First-principles data

Q: What does r2SCAN meta-GGA give for NaLi4CuAs2 (No. 186)?
A: The net moment is 0.00 μB per atom.

Q: What does r2SCAN meta-GGA give for Ir8Zn7B2 (I4/mmm)?
A: The net moment is 0.00 μB per atom.

Q: What does r2SCAN meta-GGA give for ZnTiNb2O8 (No. 115)?
A: The net moment is 0.00 μB per atom.

Task: estimate the r2SCAN meta-GGA result for Sr2MgPt2 (Immm).
Answer: net moment 0.00 μB per atom

Task: estimate the r2SCAN meta-GGA result for Ca5Y4Ge10 (No. 6).
Answer: net moment 0.00 μB per atom

Task: estimate the r2SCAN meta-GGA result for Li2ScHfN3 (No. 160).
Answer: net moment 0.00 μB per atom

Task: estimate the r2SCAN meta-GGA result for Hf5O2N5 (No. 12).
Answer: net moment 0.00 μB per atom

Task: estimate the r2SCAN meta-GGA result for BiCu15CdZn8Ge7S32 (No. 81).
Answer: net moment 0.00 μB per atom